DFT results

At the PBEsol at r2SCAN's lattice level, boron incorporated on the silicon sublattice neighboring boron incorporated on the silicon sublattice in α-quartz silicon(IV) oxide (charge -1, C1 symmetry, local vibrational mode: the highest of 3, in a phonon gap) (remark: its lab check passed, but had no case like this) shows a harmonic frequency ω of 895 1/cm.
According to PBEsol, the band of the symmetric Si-H stretch of SiH2 bonded to Ge and Si (one mode per cell) at the reacting site after the step Si2H6(g) → Si2H5* + H* (at the two atoms of one dimer (bare Si and bare Ge)) on Si(001)-2×1 with all other surface sites capped by H (2.4 nm² cell) (remark: the product may have lower forms) has a harmonic frequency ω of 2113 1/cm.